Calculated properties

| Crystal | System | Theory | Remark | Result |
|---|---|---|---|---|
| Ru-doped Ir Σ5 (310)[001] symmetric tilt grain boundary (fcc) | solute on the Ir site 0.6 Å away from the interface plane, boundary area of 0.94 nm² per solute atom | r2SCAN | this method missed its lab check | segregation energy from a substitutional site in bulk Ir (negative if bound) 0.24 eV |
| Al segregant at the N-terminated Ir(111)/TiN(111) coincidence interface | most stable interstitial configuration, interfacial area of 1.02 nm² per solute, 16:13 surface-cell matching, rotated 13.9°, strains of 0.8% and 0.8% applied to TiN | r2SCAN | not checked against measurements; an idealized interface, with no sites tried inside the TiN | segregation energy from a substitutional site in bulk Ir (negative if bound) -0.64 eV |
| F at the Ir/TaN coincidence phase boundary, (111) plane of Ir against the Ta-terminated (0001) plane of WC-type TaN | one solute per 1.02 nm² of interface, lattice-matched at 16:13 surface cells with a 13.9° twist, mismatch strain of 2.7% and 2.7% taken up by TaN | PBEsol | not checked against measurements; an idealized interface, with no sites tried inside the TaN | segregation energy from a substitutional site in bulk Ir (negative if bound) (most stable site) -4.11 eV |